NiY2GeO6 (#148) | r²SCAN | min. optical phonon freq. at Γ (imag. as negative) 54.02 1/cm
Zn2HfO4 (#12) | AM05 | calculated bandgap energy 2.9 eV